{"compound": "substitutional S on the O site near the interface of amorphous HfO2 on monolayer MoS2", "system": "distance to interface 2 = 1.4 Å, in a-HfO2, Hf coordination number 3", "method": "r²SCAN+rVV10", "remark": "one site in one model; one charge is only metastable; includes a wider rearrangement of the stack; the same calculation in HSE06 missed its lab check", "CTL (+2/+1) referenced to the VBM of single-layer MoS2 [eV]": 2.01}